DFT results

crystal  system  functional  remark  adsorption energy, defined as E(adsorbate/surface) − E(surface) − E(free adsorbate) [eV]
C2H6 at the OH-terminated 4H-SiC(0001) surface, one OH per topmost Si  coverage 1.02 per nm², intact  HSE06-D3//r2SCAN+rVV10  not checked against measurements; an idealized termination  -0.21